{"formula": "post-perovskite MnGeO3", "xc": "DFT-r2SCAN", "remark": "not the ground state", "net magnetization [Bohr magnetons per atom]": 1.00}